Computed values

MACE-MPA-0 (machine-learned potential) gives Ba2GaTaO6 (Fm-3m, No. 225) a frequency of the lowest Γ-point optical mode (negative values denote imaginary frequencies) of 124.4 cm-1.
PBEsol predicts that BaPb2SnTe4 (P4/mmm) has a frequency of the lowest Γ-point optical mode (negative values denote imaginary frequencies) of -30.84 cm-1.
PET-MAD-S 1.6 (machine-learned potential) predicts that In5AlSb6 (P3m1, No. 156) has a frequency of the lowest Γ-point optical mode (negative values denote imaginary frequencies) of 22.35 cm-1.
r²SCAN predicts that Sc2GeO5 (Cmc2_1, No. 36) (in the Sc2SiO5 lattice) has a frequency of the lowest Γ-point optical mode (negative values denote imaginary frequencies) of 83.29 cm-1.
PET-OMAD-S (machine-learned potential) predicts that CsVCl6 (R-3, No. 148) has a frequency of the lowest Γ-point optical mode (negative values denote imaginary frequencies) of 48.56 cm-1.
PBEsol gives Pt2Co4AlGa5 (I4/mmm, No. 139) a frequency of the lowest Γ-point optical mode (negative values denote imaginary frequencies) of -53.44 cm-1.
PBEsol predicts that CrIn2SbO8 (Cmmm, No. 65) (in the MoIn2SbO8 lattice) has a frequency of the lowest Γ-point optical mode (negative values denote imaginary frequencies) of -40.94 cm-1.
PBEsol predicts that Ta4W3 (P6/mmm, No. 191) has a frequency of the lowest Γ-point optical mode (negative values denote imaginary frequencies) of 99.70 cm-1, a phonon-limited in-plane resistivity ρab at 300 K of 34.36 μΩ·cm, a c-axis electron-phonon resistivity at 300 K of 23.60 μΩ·cm, an electron-phonon coupling strength λ of 0.555 and an electronic mean free path ℓ at 300 K of 5.696 nm.
PET-OMAD-S (machine-learned potential) predicts that Ga4Al3Sb7 (R3m, No. 160) has a frequency of the lowest Γ-point optical mode (negative values denote imaginary frequencies) of 26.15 cm-1, a mean phonon thermal conductivity κph at a temperature of 300 K of 22.88 W/m-K, a phonon thermal conductivity κph in the plane normal to c at 300 K of 24.38 W/m-K, a κL,c(300 K) of 19.86 W/m-K and a directionally averaged lattice thermal conductivity at 300 K without isotope scattering of 23.27 W/m-K.
PBEsol predicts that BaRh2GeAs (I4mm, No. 107) ((001) plane strained biaxially by +3%, remaining dimensions unchanged) has a frequency of the lowest Γ-point optical mode (negative values denote imaginary frequencies) of 71.18 cm-1.
PET-MAD-S 1.6 (machine-learned potential) predicts that ordered Sn0.4Ge0.2Si0.4 (R-3m, No. 166) ((0001) in-plane biaxial strain of -0.8%) has a frequency of the lowest Γ-point optical mode (negative values denote imaginary frequencies) of 31.46 cm-1.
SevenNet-l3i5 (machine-learned potential) predicts that B19 TiPd (Pmma, No. 51) has a frequency of the lowest Γ-point optical mode (negative values denote imaginary frequencies) of 67.84 cm-1.
PBEsol predicts that HfIr2Si2 (I4/mmm) (on the lattice of HfNi2Si2) has a frequency of the lowest Γ-point optical mode (negative values denote imaginary frequencies) of 110.1 cm-1.
PET-MAD-S 1.6 (machine-learned potential) gives NbPt (Amm2, No. 38) (+1% [001] uniaxial strain, lateral dimensions fixed) a frequency of the lowest Γ-point optical mode (negative values denote imaginary frequencies) of 78.70 cm-1.
PET-OMat-S (machine-learned potential) gives KCuS (P-6m2, No. 187) a frequency of the lowest Γ-point optical mode (negative values denote imaginary frequencies) of 113.1 cm-1.
PET-MAD-S 1.6 (machine-learned potential) predicts that ordered In0.5Al0.5Bi (R3m, No. 160) has a frequency of the lowest Γ-point optical mode (negative values denote imaginary frequencies) of 27.69 cm-1.
r²SCAN predicts that InAl2NAs2 (Imm2, No. 44) has a frequency of the lowest Γ-point optical mode (negative values denote imaginary frequencies) of 102.8 cm-1.
r²SCAN gives In6PAs4Sb (P3m1) a frequency of the lowest Γ-point optical mode (negative values denote imaginary frequencies) of 26.34 cm-1.
B1WC gives cubic lanthanum oxyfluoride (F-43m, No. 216) a frequency of the lowest Γ-point optical mode (negative values denote imaginary frequencies) of 243.1 cm-1.
PET-OMAD-S (machine-learned potential) gives V6WMo (P4/mmm) a frequency of the lowest Γ-point optical mode (negative values denote imaginary frequencies) of 119.0 cm-1.
SOGGA gives stannite-type copper cadmium tin selenide a frequency of the lowest Γ-point optical mode (negative values denote imaginary frequencies) of 40.87 cm-1.
PET-MAD-S 1.6 (machine-learned potential) gives Al4NPAs2 (P-42m, No. 111) ((001) plane strained biaxially by +2%, remaining dimensions unchanged) a frequency of the lowest Γ-point optical mode (negative values denote imaginary frequencies) of 125.1 cm-1.
r²SCAN predicts that V5Mo (Cmmm, No. 65) has a frequency of the lowest Γ-point optical mode (negative values denote imaginary frequencies) of 155.1 cm-1.
PBEsol predicts that HfRuRhGa (F-43m, No. 216) ((001) in-plane biaxial strain of +4.5%) has a frequency of the lowest Γ-point optical mode (negative values denote imaginary frequencies) of 141.8 cm-1.